a (001)-oriented Ga₃Fe₆Mn surface (space group #11) was studied in r2SCAN, where its γ_surf equals 1.75 J m-2.